Simulation summary

[hybrid DFT (HSE06)] Zn4SeS3 (P-43m, cubic), W_Zn defect, chemically ordered alloy: shortest W–S bond length, q = +2 = 2.31 Å, Δr(W) from the lattice site, q = +2 = 0.03 Å, shortest W–S bond length, q = +1 = 2.35 Å, Δr(W) from the lattice site, q = +1 = 0.21 Å, shortest W–S bond length, q = 0 = 2.37 Å, Δr(W) from the lattice site, q = 0 = 0.41 Å
[DFT (r2SCAN)] zinc blende ZnS (F-43m, cubic), W_Zn defect: shortest W–S bond length, q = +2 = 2.31 Å, Δr(W) from the lattice site, q = +2 = 0.04 Å, shortest W–S bond length, q = 0 = 2.34 Å, Δr(W) from the lattice site, q = 0 = 0.01 Å